DFT results

When Cl replacing Al at the coincidence-site interface joining the (111) face of Al3Sc to the N-terminated (000-1) face of wurtzite AlN (A = 1.16 nm² per solute, coincidence lattice of 4:13 surface meshes, azimuthal rotation 13.9°, AlN strained by 3.2% and 3.2%) is calculated with GGA-PBEsol (remark: not checked against measurements; an idealized interface, with no sites tried inside the AlN; the solute relaxes over 1 Å off that site), the energy change on moving the solute from a substitutional site in bulk Al3Sc to the most stable segregation site is -1.90 eV.
We ran RPBE on W on a Sc site at the Σ3 (112)[1-10] symmetric tilt grain boundary of L1_2-ordered Al3Sc (1.64 nm² per solute atom) (remark: not checked against measurements) and found that its energy change on moving the solute from a substitutional site in bulk Al3Sc to the most stable segregation site is -1.13 eV.